Relaxed structures from a DFT study of AlMe2(OiPr) adsorbed on a free monolayer of WSe2

They can include metastable forms and reference structures, such as a clean host or a free molecule. Learned potentials proposed many of the starting structures, and made any amorphous part.

A slab (AlC5H13OSe32W16), relaxed in r2SCAN+rVV10 with the first atom held:
68
Lattice="13.1999 0 0 -6.5999 11.4314 0 0 0 27" pbc="T T F"
Se 1.65 0.953 5
Se 4.95 0.955 5.014
Se 8.248 0.954 5.002
Se 11.55 0.952 4.999
Se -0.002 3.81 4.996
Se 3.3 3.812 4.996
Se 6.6 3.809 5.002
Se 9.898 3.811 4.999
Se -1.65 6.668 4.995
Se 1.649 6.672 4.996
Se 4.949 6.67 4.999
Se 8.246 6.667 4.997
Se -3.3 9.528 4.996
Se -0.002 9.528 5
Se 3.298 9.529 5.001
Se 6.6 9.528 5.001
W 0 1.906 6.663
W 3.291 1.912 6.667
W 6.606 1.91 6.672
W 9.901 1.906 6.663
W -1.651 4.764 6.662
W 1.648 4.766 6.658
W 4.95 4.764 6.663
W 8.249 4.764 6.665
W -3.302 7.62 6.657
W -0.001 7.622 6.661
W 3.299 7.622 6.664
W 6.6 7.621 6.664
W -4.948 10.479 6.665
W -1.652 10.471 6.668
W 1.647 10.48 6.666
W 4.949 10.48 6.665
Se 1.647 0.955 8.333
Se 4.944 0.953 8.325
Se 8.258 0.953 8.33
Se 11.551 0.954 8.33
Se 0 3.813 8.326
Se 3.294 3.822 8.322
Se 6.6 3.816 8.335
Se 9.901 3.812 8.329
Se -1.653 6.669 8.326
Se 1.647 6.669 8.326
Se 4.949 6.67 8.329
Se 8.251 6.671 8.328
Se -3.3 9.515 8.324
Se -0.001 9.521 8.332
Se 3.299 9.527 8.33
Se 6.6 9.526 8.33
H -4.757 10.509 10.536
H 0.374 10.941 11.07
H 3.037 2.773 11.177
Al 4.734 0.796 11.288
H 7.274 1.24 11.276
H 4.695 3.373 11.256
H -3.695 8.384 11.251
O -2.877 10.858 11.263
C -4.209 10.464 11.492
C 6.624 0.413 11.573
C 4.021 2.588 11.612
C -4.216 9.021 11.969
H 1.668 0.983 12.092
H 7.962 8.653 12.085
C -4.913 11.391 12.47
H 6.785 0.257 12.647
H -5.944 11.069 12.635
H 3.919 2.731 12.695
H -3.702 8.942 12.929
H -4.394 11.386 13.433

A slab (AlC5H13OSe32W16), relaxed in r2SCAN+rVV10 with the first atom held:
68
Lattice="13.1999 0 0 -6.5999 11.4314 0 0 0 27" pbc="T T F"
Se 1.65 0.953 5
Se 4.948 0.954 5.001
Se 8.25 0.955 5.001
Se 11.55 0.954 5.001
Se 0.002 3.814 5.004
Se 3.297 3.811 5.014
Se 6.599 3.813 4.994
Se 9.904 3.811 4.998
Se -1.65 6.668 5
Se 1.649 6.668 5.002
Se 4.949 6.67 4.999
Se 8.25 6.672 4.997
Se -3.298 9.528 5
Se -0.001 9.53 5
Se 3.299 9.527 5.002
Se 6.598 9.527 4.998
W 0 1.907 6.666
W 3.3 1.897 6.67
W 6.599 1.909 6.663
W 9.9 1.908 6.665
W -1.65 4.764 6.667
W 1.643 4.769 6.674
W 4.957 4.769 6.667
W 8.252 4.765 6.657
W -3.3 7.622 6.664
W -0.002 7.625 6.663
W 3.301 7.622 6.666
W 6.599 7.622 6.663
W -4.951 10.477 6.662
W -1.65 10.482 6.666
W 1.649 10.481 6.666
W 4.95 10.48 6.665
Se 1.644 0.945 8.326
Se 4.954 0.954 8.335
Se 8.249 0.957 8.331
Se 11.549 0.954 8.33
Se -0.004 3.81 8.337
Se 3.305 3.809 8.327
Se 6.606 3.818 8.319
Se 9.897 3.813 8.329
Se -1.651 6.671 8.33
Se 1.645 6.68 8.328
Se 4.953 6.672 8.334
Se 8.249 6.668 8.328
Se -3.301 9.527 8.329
Se -0.001 9.528 8.331
Se 3.3 9.528 8.331
Se 6.6 9.526 8.329
H 6.49 2.235 10.664
H 7.776 4.343 11.028
H 2.973 1.221 11.136
H 3.299 6.316 11.093
H 1.707 5.551 11.2
H 1.499 2.183 11.279
O 5.258 3.742 11.314
Al 3.551 3.751 11.305
C 2.539 2.106 11.609
C 6.317 2.845 11.567
C 2.738 5.502 11.56
C 7.577 3.649 11.847
H 8.442 2.993 11.966
H 5.117 1.287 12.481
H 2.705 5.719 12.635
H 2.513 1.904 12.687
C 5.99 1.899 12.713
H 7.45 4.234 12.761
H 6.83 1.229 12.913
H 5.785 2.471 13.622

A slab (AlC5H13OSe32W16), relaxed in r2SCAN+rVV10 with the first atom held:
68
Lattice="13.1999 0 0 -6.5999 11.4314 0 0 0 27" pbc="T T F"
Se 1.65 0.953 5
Se 4.945 0.956 5.003
Se 8.245 0.953 5.002
Se 11.545 0.952 4.999
Se -0.002 3.812 4.996
Se 3.294 3.812 5.003
Se 6.595 3.812 5.001
Se 9.895 3.811 4.998
Se -1.651 6.673 5
Se 1.646 6.67 5.018
Se 4.945 6.671 5
Se 8.249 6.67 4.998
Se -3.303 9.528 5
Se -0.004 9.527 5.003
Se 3.296 9.526 5.004
Se 6.596 9.53 4.999
W -0.005 1.906 6.66
W 3.296 1.908 6.669
W 6.595 1.907 6.667
W 9.896 1.906 6.664
W -1.654 4.765 6.66
W 1.644 4.755 6.672
W 4.946 4.766 6.665
W 8.246 4.765 6.663
W -3.303 7.622 6.664
W -0.012 7.627 6.674
W 3.304 7.627 6.672
W 6.599 7.623 6.661
W -4.953 10.48 6.665
W -1.655 10.482 6.665
W 1.646 10.48 6.668
W 4.946 10.481 6.667
Se 1.643 0.954 8.33
Se 4.945 0.955 8.332
Se 8.247 0.956 8.331
Se 11.548 0.956 8.329
Se -0.015 3.808 8.323
Se 3.3 3.813 8.336
Se 6.597 3.814 8.33
Se 9.897 3.812 8.328
Se -1.66 6.664 8.333
Se 1.647 6.668 8.328
Se 4.958 6.671 8.326
Se 8.247 6.67 8.328
Se -3.304 9.527 8.331
Se -0.008 9.536 8.331
Se 3.297 9.532 8.337
Se 6.597 9.527 8.329
H 1.526 3.079 10.623
H -0.582 7.819 11.022
H -0.889 2.977 11.2
H 4.134 5.864 11.194
H 3.89 7.612 11.219
O 0.865 4.902 11.28
Al 1.595 6.442 11.294
H 0.79 8.894 11.32
C 1.16 3.552 11.55
C 3.512 6.661 11.607
C 0.358 7.922 11.57
C -0.12 2.846 11.964
H 0.051 1.776 12.107
H 3.175 3.886 12.27
C 2.25 3.413 12.602
H 0.095 7.956 12.634
H 3.69 6.673 12.689
H 2.458 2.361 12.807
H -0.496 3.269 12.898
H 1.932 3.888 13.534

A slab (AlC5H13OSe32W16), relaxed in r2SCAN+rVV10 with the first atom held:
68
Lattice="13.1999 0 0 -6.5999 11.4314 0 0 0 27" pbc="T T F"
Se 1.65 0.953 5
Se 4.949 0.952 4.997
Se 8.248 0.951 4.994
Se 11.552 0.953 4.991
Se 0 3.811 5.013
Se 3.299 3.812 4.996
Se 6.602 3.811 4.994
Se 9.903 3.814 4.996
Se -1.651 6.668 5
Se 1.649 6.667 5
Se 4.95 6.671 4.995
Se 8.251 6.669 4.996
Se -3.301 9.528 4.999
Se -0.002 9.525 4.999
Se 3.298 9.524 4.995
Se 6.603 9.527 4.996
W -0.002 1.896 6.667
W 3.301 1.907 6.661
W 6.6 1.906 6.66
W 9.899 1.905 6.655
W -1.658 4.767 6.671
W 1.658 4.767 6.669
W 4.953 4.764 6.657
W 8.251 4.763 6.66
W -3.301 7.623 6.662
W 0 7.62 6.665
W 3.3 7.621 6.663
W 6.6 7.622 6.66
W -4.95 10.48 6.665
W -1.651 10.479 6.664
W 1.65 10.478 6.66
W 4.949 10.479 6.656
Se 11.539 0.949 8.318
Se 1.654 0.954 8.332
Se 4.951 0.955 8.327
Se 8.252 0.953 8.324
Se 0.001 3.806 8.324
Se 3.313 3.812 8.323
Se 6.601 3.811 8.324
Se 9.894 3.804 8.329
Se -1.654 6.676 8.328
Se 1.651 6.672 8.334
Se 4.951 6.668 8.325
Se 8.249 6.668 8.327
Se -3.301 9.527 8.329
Se 0.001 9.528 8.328
Se 3.301 9.528 8.325
Se 6.596 9.526 8.326
H -0.102 0.19 10.603
H -2.233 4.907 11.024
H 10.673 0.067 11.136
H 2.482 2.955 11.185
H 2.243 4.703 11.226
O -0.784 1.996 11.285
Al -0.055 3.536 11.299
H -0.863 5.986 11.316
C 12.714 0.642 11.532
C 1.864 3.75 11.607
C -1.294 5.015 11.572
C 4.83 11.353 11.91
H 5.002 10.281 12.032
H 1.516 0.965 12.296
C 0.584 0.486 12.602
H -1.558 5.056 12.635
H 2.046 3.752 12.689
H 11.037 0.323 12.847
H -5.812 10.862 12.793
H 0.248 0.944 13.536

The free adsorbate (AlC5H13O), relaxed in r2SCAN+rVV10:
20
AlC5H13O
Al 1.216 0.755 -0.229
C 3.111 0.528 0.124
H 3.332 -0.445 0.564
H 3.489 1.296 0.805
H 3.703 0.62 -0.792
C 0.433 2.382 -0.961
H 0.929 2.683 -1.888
H 0.559 3.22 -0.267
H -0.635 2.297 -1.172
C -1.818 -0.566 1.398
C -1.173 -0.783 0.04
C -1.416 -2.189 -0.483
O 0.222 -0.57 0.141
H -2.896 -0.735 1.353
H -1.646 0.454 1.747
H -1.387 -1.255 2.127
H -1.609 -0.064 -0.672
H -0.937 -2.324 -1.453
H -0.994 -2.918 0.211
H -2.484 -2.386 -0.592
